Calculated properties

r²SCAN predicts that Ni on Si's site in 3C-SiC (F-43m) (charge +2) has an off-center displacement of Ni of 0.00 angstrom.
r²SCAN gives Ni on C's site in C (Fd-3m) (charge +1, 1 unpaired electron) (remark: rough, as its spin state depends on the k-points) an off-center displacement of Ni of 0.08 angstrom.
r²SCAN predicts that nickel at the silicon position in zinc-blende Ge0.5Si0.5 (ordered approximant, zero net defect charge) (remark: rough, as its electronic state depends on the k-points) has an off-center displacement of Ni of 0.17 angstrom.
r²SCAN predicts that nickel at the indium position in bixbyite indium sesquioxide (In(S6) site, q = +1) has an off-center displacement of Ni of 0.00 angstrom.
r²SCAN gives nickel at the boron position in cubic boron monoarsenide (q = -1, 2 unpaired spins) an off-center displacement of Ni of 0.10 angstrom.